Se5 Sr2 Zn1 Zr1 [#36]
functional: DFT-HSE06
computed bandgap energy: 1.19 eV

La1 Na1 Nb4 O12 [#139]
functional: DFT-HSE06
computed bandgap energy: 2.83 eV

Ba3 La1 Lu1 S6 [#167]
functional: DFT-HSE06
computed bandgap energy: 3.15 eV

NaMn2O4 [Pnma]
functional: r2SCAN+U
computed bandgap energy: 0.70 eV

Zr3Fe2In3 [P-62m]
functional: DFT-r2SCAN
computed bandgap energy: 0.00 eV

Mg1 Np2 Rb2 S6 [#12]
functional: DFT-HSE06
computed bandgap energy: 2.58 eV

C5H3Ag2N2O5V [#2]
functional: DFT-HSE06
computed bandgap energy: 2.93 eV

Ca1 F6 Mg1 Ni1 [#163]
functional: DFT-HSE06
computed bandgap energy: 6.65 eV

Hf1 Pt2 Si1 [#63]
functional: DFT-HSE06
computed bandgap energy: 0.00 eV

I1 Nb1 Se1 [#160]
functional: DFT-HSE06
computed bandgap energy: 1.10 eV

Co4 Ga2 Mn1 V1 [#166]
functional: DFT-r2SCAN
computed bandgap energy: 0.00 eV

C14H13N3O4S2 [#2]
functional: DFT-HSE06
computed bandgap energy: 2.82 eV

Mn3O4F2 [P1]
functional: DFT-HSE06
computed bandgap energy: 1.42 eV

Cl2 Mg1 O2 Pb2 [#12]
functional: r2SCAN+rVV10
computed bandgap energy: 3.10 eV

Ag2 Br6 Cr1 [#2]
functional: DFT-HSE06
computed bandgap energy: 0.00 eV

Rb2VO(P2O7) [Pnma]
functional: DFT-HSE06
computed bandgap energy: 4.45 eV

TlMn2SnO6 [P1]
functional: DFT-HSE06
computed bandgap energy: 1.09 eV

KBaUCl6 [P-31c]
functional: DFT-HSE06
computed bandgap energy: 3.22 eV

Sr3Pd2Au2Si4 [Immm]
functional: DFT-r2SCAN
computed bandgap energy: 0.00 eV

Ac1 B2 K3 O6 [#164]
functional: DFT-HSE06
computed bandgap energy: 4.38 eV

Cl1 Gd1 O4 W1 [#12]
functional: DFT-HSE06
computed bandgap energy: 4.58 eV

Ce1 In2 O8 W1 [#65]
functional: DFT-HSE06
computed bandgap energy: 3.68 eV

Cl2 F4 Ge1 Rb2 [#12]
functional: DFT-HSE06
computed bandgap energy: 6.18 eV

Fe1 La1 Y2 [#62]
functional: DFT-r2SCAN
computed bandgap energy: 0.00 eV